When the formation of neutral [Au(C₂H₃N₃)(OH)] and H⁺ from the [Au(C₂H₃N₃)(H₂O)]⁺ cation in water (ligand, in any protonation state: 1,2,4-triazole) is calculated with DLPNO-CCSD(T)/CBS//B3LYP-D4 plus ωB97M-V/SMD solvation with no outer waters and a literature proton hydration energy (remark: the same calculation in ωB97M-V/SMD missed its lab check; the method's mean absolute error on like measurements is 4.4 log units), the pK_a at 25 °C is 4.0. When a defect pair of substitutional yttrium on the hafnium site and substitutional magnesium on the hafnium site (Y_Hf–Mg_Hf) in monoclinic HfO₂ (charge -1, atom: Y with 7 O at 2.17 to 2.85 Å, part of the defect) is calculated with PBEsol ΔSCF on r²SCAN geometries (remark: such values missed their lab check, which had only other elements), the Y 3d core-level binding energy shift relative to substitutional Y on the Hf site in charge state -1 is 0.32 eV. We ran HSE06-D3(BJ)//r²SCAN+rVV10 on the reaction O-AlBr2* + NH3 → O-AlBr(NH2)* + HBr (co-reactant's ligand exchange; following O-H* + AlBr3 → O-AlBr2* + HBr; the grafted Al is bonded to one O and one OH of the surface) on α-cristobalite SiO2(101) with 4.9 single silanols per nm² (1.63 nm² cell) (remark: not checked against measurements; other bonds change too) and found that its overall reaction energy ΔE (isolated reactants → isolated products) is -0.62 eV. We ran ωB97M-V//ωB97X-D3(BJ) on the gas-phase abstraction SiCl(CH3)3 + O → SiCl(CH2)(CH3)2 + OH (remark: this method missed its lab check on activation energies) and found that its enthalpy of activation at 298 K (triplet pathway, from separated reactants) is 19.6 kJ/mol. When the reaction N-H* + TiF4 → N-TiF3* + HF (first ligand exchange) on β-Si₃N₄(0001) with respective NH₂ and NH surface densities of 6.0 and 6.0 nm⁻² (1.50 nm² cell) is calculated with r²SCAN+rVV10 (remark: so low a frequency is only rough), the lower bound on the imaginary frequency of the transition state is 62 1/cm. When a defect pair of a silicon-on-carbon antisite defect and a silicon-on-carbon antisite defect (Si_C–Si_C) in 4H-SiC (4H polytype, charge +1, spin 1/2, on the hexagonal site of C and the hexagonal site of C, about Cs symmetry, nucleus: C with 4 Si at 1.87 to 1.90 Å, 3.22 Å from the atom with the most spin, mean of 2 alike) is calculated with r²SCAN on HSE06 geometries, the spin-up minus spin-down electron count in the atom's Voronoi cell is 0.091 electrons. When Ru grain-boundary diffusion in the Σ = 11 (113)[11̄0] symmetric tilt GB of FCC Rh is calculated with RPBE (remark: the same calculation in r2SCAN missed its lab check), the activation energy Q for diffusion parallel to [11̄0], incl. any defect formation is 2.41 eV. When the band of the Si-C stretch of CH3 bonded to Si (mixed with the wag of SiH2 bonded to C and Ge; one mode per cell) at the reacting site after the step SiH3CH3(g) → SiH2CH3* + H* (at the two atoms of one dimer (bare Ge and bare Ge)) on bare Ge(001)-2×1 (2.6 nm² cell) is calculated with r²SCAN+rVV10 (remark: the product may have lower forms), the ω_harm is 706 1/cm and the harmonic frequency with H replaced by D is 629 1/cm.